Calculated properties

- trigonal O1 Ti3 [P-31c]: r2SCAN+rVV10 field-gradient asymmetry (V_xx − V_yy)/V_zz at the Ti nucleus 0.75, ⁴⁹Ti quadrupole coupling constant 9.96 MHz